Calculated properties

* I4 In1 K2 Na1 (No. 10), -0.75% uniaxial strain along [010]: DFT-LDA atomic volume 37.6 A^3/atom
* AuAlTe2 (I-42d): r2SCAN+D3(BJ) atomic volume 29.5 A^3/atom
* ordered Zr0.5Ti0.5S3 (No. 6): rVV10 atomic volume 20.3 A^3/atom
* Bi1 K1 O6 Ti2 (No. 99): r2SCAN+D3(BJ)-ATM atomic volume 12.5 A^3/atom
* B2 Ba1 Ir1 Rh1 (No. 22): vdW-DF-cx atomic volume 17.1 A^3/atom
* ordered Ge0.5Si0.5O2 (No. 17): MACE-MPA-0 (machine-learned potential) atomic volume 16.3 A^3/atom
* Al1 Au1 S2 (No. 15), +0.75% biaxial strain in the (001) plane: r2SCAN meta-GGA atomic volume 19.1 A^3/atom
* K2 O6 Rb2 S1 Se1 (No. 156): r2SCAN meta-GGA atomic volume 19.8 A^3/atom
* Pd1 Pt1 Zr6 (No. 200): r2SCAN+SOC atomic volume 20.3 A^3/atom
* Al1 As1 In1 P1 (No. 156), -1.5% uniaxial strain along [1-100]: r2SCAN meta-GGA atomic volume 24.1 A^3/atom
* Ge2 Ta1 Zn1 (No. 129): DFT (PBEsol) atomic volume 15.7 A^3/atom
* F3 Li1 Pb1 (No. 160): MS1 atomic volume 12.5 A^3/atom
* Cd1 Na1 S4 Sn1 Tl1 (No. 82): vdW-DF-cx (remark: doubtful: it relaxed to a cell whose proportions differ from the given one's by over 8%) atomic volume 26.1 A^3/atom
* Al2 O6 W1 (No. 162): r2SCAN-L atomic volume 9.4 A^3/atom
* Cd4 Mg1 Se2 Te3 (No. 119): r2SCAN meta-GGA atomic volume 32.0 A^3/atom
* Mo3Si4Ge2 (C2): HISS atomic volume 13.5 A^3/atom
* Bi2 S4 Sr1 (No. 63): PET-OMat-S (machine-learned potential) atomic volume 26.8 A^3/atom
* Be2Cd2SeS3 (Pm): WC atomic volume 19.6 A^3/atom
* Nb2 Pd1 (No. 69), -1% biaxial strain in the (100) plane: DFT-LDA atomic volume 16.0 A^3/atom
* S5 Te2 Zn7 (No. 160): Stillinger-Weber (force field) atomic volume 22.5 A^3/atom
* In3BAsSb3 (R3m): DFT (PBEsol) atomic volume 28.7 A^3/atom
* As1 Ga1 In1 N1 (No. 160): DFT (PBEsol) atomic volume 18.9 A^3/atom
* SnSi6C (P3m1): r2SCAN+SOC atomic volume 19.2 A^3/atom
* Hf1 Ir2 La1 (No. 123): vdW-DF-cx atomic volume 19.4 A^3/atom
* Ag1 Cu1 Ga2 Pt4 (No. 65): r2SCAN meta-GGA atomic volume 14.7 A^3/atom
* Ag1 In1 Mn1 Zn1 (No. 99): DFT-LDA (remark: doubtful: it relaxed to a cell whose proportions differ from the given one's by over 8%) atomic volume 15.0 A^3/atom
* Sr2AlGeP (P21/m): r2SCAN meta-GGA atomic volume 27.0 A^3/atom
* S5 Te1 Zn6 (No. 8), +2% uniaxial strain along [010]: PET-OMat-S (machine-learned potential) atomic volume 21.8 A^3/atom
* C1 P2 Rb2 (No. 12): r2SCAN meta-GGA atomic volume 32.9 A^3/atom
* ordered Ta0.5Nb0.5Co3 (No. 225), +2% biaxial strain in the (110) plane: HSE06 hybrid DFT atomic volume 11.8 A^3/atom
* Al2 La6 O1 (No. 225): SevenNet-0 (machine-learned potential) atomic volume 28.3 A^3/atom
* Ag1 Au6 Li1 (No. 65): DFT (PBEsol) atomic volume 16.5 A^3/atom